r2SCAN molecular dynamics predicts that a PKA on the C sublattice of C (Fd-3m) (primary knock-on atom with 4 bonds to carbon, 0 K simulation cell of 184 atoms, launched roughly 3° off [110] and 37° from head-on toward a bonded neighbor, launch line passing 0.1 Å from the carbon atom 2.5 Å ahead) has a maximum kinetic energy of any atom other than the PKA at a recoil energy of 11.9 eV of 1.8 eV, a maximum kinetic energy of any atom other than the PKA at a recoil energy of 17.2 eV of 2.4 eV, a maximum kinetic energy of any atom other than the PKA at a recoil energy of 20.6 eV of 2.7 eV, a maximum kinetic energy of any atom other than the PKA at a recoil energy of 24.8 eV of 3.2 eV, a maximum kinetic energy of any atom other than the PKA at a recoil energy of 29.7 eV of 4.2 eV and a maximum kinetic energy of any atom other than the PKA at a recoil energy of 35.7 eV of 3.9 eV.

r2SCAN molecular dynamics predicts that a recoiling Si atom in SiGe (F-43m) (bonded to 4 Ge, 144-atom cell at 0 K, kicked along [0.34 0.92 -1], 49° from pointing at a bonded neighbour, on a line that passes 1.0 Å from the Si atom 3.8 Å ahead) has a maximum kinetic energy of any atom other than the PKA at a recoil energy of 6.91 eV of 2.4 eV, a maximum kinetic energy of any atom other than the PKA at a recoil energy of 8.29 eV of 2.5 eV, a maximum kinetic energy of any atom other than the PKA at a recoil energy of 9.95 eV of 2.0 eV, a maximum kinetic energy of any atom other than the PKA at a recoil energy of 10.9 eV of 0.6 eV and a maximum kinetic energy of any atom other than the PKA at a recoil energy of 11.9 eV of 0.6 eV.

r2SCAN molecular dynamics predicts that a PKA on the Ge sublattice of Ge (Fd-3m) (T = 0 K, 144 atoms, CN = 4 (Ge), initial velocity along [-1 0.19 0], 47° off the PKA→bonded neighbor vector, impact parameter b = 1.5 Å to Ge 4.5 Å ahead) has a maximum kinetic energy of any atom other than the PKA at a recoil energy of 18.8 eV of 2.9 eV and a maximum kinetic energy of any atom other than the PKA at a recoil energy of 20.6 eV of 3.3 eV.

r2SCAN molecular dynamics gives a PKA on the O sublattice of HfO2 (baddeleyite-type monoclinic phase with a < b < c and β = 99°, 192-atom cell, T = 0 K, primary knock-on atom bonded to 4 Hf, launched ~3° off [001] and 50° from head-on with a bonded neighbour, aimed to miss the O atom 2.6 Å ahead by 0.2 Å) (remark: may be off, as a trajectory didn't conserve energy well) a maximum kinetic energy of any atom other than the PKA at a recoil energy of 20.6 eV of 4.9 eV.

r2SCAN molecular dynamics predicts that a PKA on the Si sublattice of Si (Fd-3m) (T = 0 K, 144 atoms, CN = 4 (Si), initial velocity along [-0.17 -0.23 1], 39° off the PKA→bonded neighbor vector, impact parameter b = 1.5 Å to Si 1.8 Å ahead) has a maximum kinetic energy of any atom other than the PKA at a recoil energy of 20.6 eV of 3.4 eV.

r2SCAN molecular dynamics predicts that a PKA on the O sublattice of MgO (Fm-3m) (primary knock-on atom with 6 bonds to magnesium, 0 K simulation cell of 184 atoms, launched roughly 3° off [211] and 33° from head-on toward a bonded neighbor, launch line passing 1.1 Å from the magnesium atom 1.8 Å ahead) has a maximum kinetic energy of any atom other than the PKA at a recoil energy of 11.9 eV of 2.2 eV, a maximum kinetic energy of any atom other than the PKA at a recoil energy of 17.2 eV of 3.1 eV, a maximum kinetic energy of any atom other than the PKA at a recoil energy of 20.6 eV of 3.5 eV, a maximum kinetic energy of any atom other than the PKA at a recoil energy of 24.8 eV of 4.0 eV, a maximum kinetic energy of any atom other than the PKA at a recoil energy of 29.7 eV of 5.1 eV and a maximum kinetic energy of any atom other than the PKA at a recoil energy of 35.7 eV of 10.8 eV.

r2SCAN molecular dynamics gives a PKA on the Al sublattice of AlN (P6_3mc) (192-atom wurtzite supercell at 0 K, primary knock-on atom bound to 4 N, impulse approx. 3° from [11-20] and 33° from aiming at a bonded neighbour, launch line offset 0.2 Å from the Al atom 3.1 Å ahead) a maximum kinetic energy of any atom other than the PKA at a recoil energy of 35.7 eV of 7.4 eV, a maximum kinetic energy of any atom other than the PKA at a recoil energy of 42.8 eV of 9.0 eV, a maximum kinetic energy of any atom other than the PKA at a recoil energy of 51.4 eV of 11.9 eV, a maximum kinetic energy of any atom other than the PKA at a recoil energy of 56.3 eV of 13.6 eV and a maximum kinetic energy of any atom other than the PKA at a recoil energy of 61.6 eV of 15.5 eV.

r2SCAN molecular dynamics gives a recoiling N atom in Si3N4 (β-Si3N4 structure, on a threefold axis, bonded to 3 Si, 182-atom cell at 0 K, kicked along [-0.81 1 -0.19 -0.42], 18° from pointing at a bonded neighbour, on a line that passes 0.6 Å from the Si atom 1.6 Å ahead) a maximum kinetic energy of any atom other than the PKA at a recoil energy of 11.9 eV of 4.7 eV, a maximum kinetic energy of any atom other than the PKA at a recoil energy of 14.3 eV of 6.0 eV, a maximum kinetic energy of any atom other than the PKA at a recoil energy of 17.2 eV of 7.3 eV, a maximum kinetic energy of any atom other than the PKA at a recoil energy of 20.6 eV of 8.9 eV, a maximum kinetic energy of any atom other than the PKA at a recoil energy of 24.8 eV of 10.9 eV and a maximum kinetic energy of any atom other than the PKA at a recoil energy of 29.7 eV of 13.1 eV.

r2SCAN molecular dynamics predicts that a PKA on the O sublattice of SiO2 (α-quartz type, 2-fold Si coordination, 180 atoms per supercell, 0 K, knock-on about 3° off [0001], at 68° to the vector to a bonded atom, aimed 1.2 Å wide of the O atom 3.0 Å downrange) has a maximum kinetic energy of any atom other than the PKA at a recoil energy of 11.9 eV of 1.3 eV, a maximum kinetic energy of any atom other than the PKA at a recoil energy of 13.1 eV of 1.6 eV and a maximum kinetic energy of any atom other than the PKA at a recoil energy of 14.3 eV of 0.9 eV.

r2SCAN molecular dynamics gives a PKA on the O sublattice of Al2O3 (corundum phase, 190 atoms, 0 K, recoil atom 4-fold coordinated by Al, initial velocity at ≈3° to [11-20] and 24° to the vector toward a coordinating atom, along a line passing 0.2 Å from the O atom 4.8 Å in front) a maximum kinetic energy of any atom other than the PKA at a recoil energy of 39.1 eV of 11.7 eV and a maximum kinetic energy of any atom other than the PKA at a recoil energy of 42.8 eV of 12.6 eV.